C48H26N20 (P-1), under 1.5 GPa pressure
functional: rVV10
remark: doubtful: the gap is so narrow that the bands may be crossed or inverted
calculated direct gap Eg,dir: 0.145 eV

CoScNa2O4 (P2/m)
functional: SCAN+rVV10
calculated direct gap Eg,dir: 1.907 eV

Mg2HgZnTe4 (Cm)
functional: evGW@r2SCAN
calculated direct gap Eg,dir: 2.259 eV

GeCl3 (R-3), under 3 GPa pressure
functional: rev-vdW-DF2
calculated direct gap Eg,dir: 3.362 eV